monoclinic zirconia (P2_1/c, No. 14), Nb–C complex (Nb_Zr–C_O), charge -2, spin 1/2, on the O site with 4 Zr at a mean 2.21 Å, about C1 symmetry, nucleus: O with 3 Zr at 2.13 to 2.17 Å and 1 Nb at 2.33 Å, 2.33 Å from the atom with the most spin | DFT-HSE06 | principal ¹⁷O hyperfine value (smallest in size) -0.21 MHz | principal ¹⁷O hyperfine value (middle in size) -1.95 MHz | principal ¹⁷O hyperfine value (largest in size) -6.95 MHz | core-polarization part of the isotropic ¹⁷O hyperfine coupling 0.39 MHz
ordered Hf0.5Zr0.5O2 (Pc, No. 7), Ta–N complex (Ta_Hf–N_O), polar orthorhombic phase, Hf and Zr in alternate (001) planes, charge +1, spin 1/2, on the O site with 2 Hf and 1 Zr at a mean 2.11 Å, about C1 symmetry, nucleus: O with 2 Zr at 2.03 to 2.15 Å and 1 Hf at 2.14 Å, 2.86 Å from the atom with the most spin | DFT-HSE06 (remark: this charge is never the stable one) | principal ¹⁷O hyperfine value (smallest in size) -3.66 MHz | principal ¹⁷O hyperfine value (middle in size) -3.74 MHz | principal ¹⁷O hyperfine value (largest in size) -13.5 MHz | core-polarization part of the isotropic ¹⁷O hyperfine coupling 2.49 MHz
baddeleyite-type hafnium oxide, N–Sn complex (N_i–Sn_Hf), charge 0, spin 1/2, about C1 symmetry, nucleus: O with 3 Hf at 2.09 to 2.18 Å, 2.59 Å from the atom with the most spin | DFT-HSE06 | principal ¹⁷O hyperfine value (smallest in size) -3.75 MHz | principal ¹⁷O hyperfine value (middle in size) -3.84 MHz | principal ¹⁷O hyperfine value (largest in size) -16.3 MHz | core-polarization part of the isotropic ¹⁷O hyperfine coupling 3.10 MHz
alpha-alumina, Cu–Mg complex (Cu_i–Mg_Al), charge +1, spin 1/2, about C1 symmetry, nucleus: O with 4 Al at 1.90 to 2.08 Å and 1 Cu at 2.09 Å, 2.09 Å from the atom with the most spin | DFT-HSE06 | principal ¹⁷O hyperfine value (smallest in size) 2.82 MHz | principal ¹⁷O hyperfine value (middle in size) 4.57 MHz | principal ¹⁷O hyperfine value (largest in size) 4.77 MHz | core-polarization part of the isotropic ¹⁷O hyperfine coupling -0.38 MHz
alpha-quartz germanium dioxide (P3_121, No. 152), Mg-on-Ge substitution (Mg_Ge), charge +2, spin 2, about C1 symmetry, nucleus: O with 2 Ge at 1.72 to 1.75 Å, 4.94 Å from the atom with the most spin | DFT-HSE06 (remark: a lower, rearranged state exists; the ground state is unsure) | principal ¹⁷O hyperfine value (smallest in size) 3.15 MHz | principal ¹⁷O hyperfine value (middle in size) 3.18 MHz | principal ¹⁷O hyperfine value (largest in size) -4.60 MHz | core-polarization part of the isotropic ¹⁷O hyperfine coupling 2.12 MHz